DFT results

Compound & Symmetry & Theory & Remark & Result \\
\hline
MgFeIr6 & P4/mmm & DFT (r2SCAN) & metallic, and in good metals electrons carry most of the heat & bulk over shear modulus 2.14; longitudinal sound speed 5.00 km/s; transverse sound speed 2.69 km/s; mean sound speed 3.00 km/s; Debye temperature 369 K; minimum lattice thermal conductivity 0.99 W/(m K) \\
PtCu15Zn4 & P4/mmm & DFT (r2SCAN) & - & reflectance (450 nm) 58 %; reflectance (550 nm) 70 %; reflectance (633 nm) 79 %; reflectance (650 nm) 81 % \\
TaVMoRu & P4mm & DFT (r2SCAN) & - & field gradient Vzz (Ta) 2.62 ×10²¹ V/m²; field gradient's asymmetry (Ta) 0.00; quadrupole coupling size (Ta) 201 MHz; highest NQR line (Ta) 43.0 MHz; field gradient Vzz (V) -0.49 ×10²¹ V/m²; field gradient's asymmetry (V) 0.00 \\
MoSi2-type Au2Al & I4/mmm & DFT (r2SCAN) & - & colour CIELAB (L*) 82; colour CIELAB (a*) 5; colour CIELAB (b*) 1; colour CIELAB (C*) 5 \\
TiCr$_2$P$_3$ & Pm & DFT (r2SCAN) & - & largest spin moment within a sphere 2.61 μB \\
Sr$_5$Zn$_3$ & P4/mmm & DFT (r2SCAN) & - & permittivity at 633 nm (ε1) -9.1; permittivity at 633 nm (ε2) 7.8 \\
Rb2GeSe3 & P-1 & r2SCAN+rVV10 & - & electrons per atom (filled shells, Rb 4p) 6.0; band centre from the valence band top (filled shells, Rb 4p) -10.22 eV; electrons per atom (filled shells, Ge 4s) 1.3; band centre from the valence band top (filled shells, Ge 4s) -9.10 eV; electrons per atom (filled shells, Ge 4p) 2.3; electrons per atom (filled shells, Se 4p) 4.8 \\
CsPdTe & C2/m & r2SCAN+rVV10 & - & colour CIELAB (L*) 49; colour CIELAB (a*) 15; colour CIELAB (b*) -8; colour CIELAB (C*) 17 \\